First-principles data

Task: estimate the LDA on r²SCAN+rVV10 geometries result for the 180° domain wall on (010) in polar orthorhombic (Pca21) Zr0.875Ti0.125O2 (with the tetragonal pattern reversed and the polar layers in register, which is locally Pbca, one random arrangement of 168 sites) (remark: not checked against measurements).
Answer: wall energy -12 mJ/m² and mean barrier to shift the flat wall by one step, oxygen-through-cation-plane path 180 mJ/m²

Q: What does HSE06 on r²SCAN+rVV10 geometries give for the 180° polarization domain wall on (10-10) in wurtzite-structure Al<sub>0.741</sub>Zn<sub>0.130</sub>Ti<sub>0.130</sub>N (the zigzag inversion boundary IDB*, one random arrangement of 216 sites) (remark: not checked against measurements)?
A: The wall energy is 186 mJ/m² and the average barrier to domain-wall displacement by one step with the wall constrained to stay planar is 387 mJ/m².